Sc3RhZn8 (space group Cm), V_Sc^{×} defect (next to 1 Rh, 3 Sc and 12 Zn), cell size N_atoms = 36 by DFT (LDA) → density of states within about 0.4 eV of the Fermi level 0.518 states/eV per atom
B2 PdIn, Nb_In defect, 1 out of 16 by DFT (r2SCAN) → density of states within about 0.4 eV of the Fermi level 0.433 states/eV per atom